DFT results

[DD-r2SCANH] ordered BeSnP1.5As0.5 [C2], ε_biax = +1.2% in the (001) plane: calculated band gap = 1.48 eV
[rVV10] ordered SiSbTe1.5Se1.5 [P1]: B0 = 28 GPa
[PET-OMat-S (machine-learned potential)] YFeO3 [R-3c] (remark: without LO-TO splitting): highest phonon wavenumber at q = 0 (without LO–TO splitting) = 634 cm⁻¹
[PET-OMat-S (machine-learned potential)] Pd4Mg3Al [I4/mmm]: average volume per atom = 15.7 Å^3/atom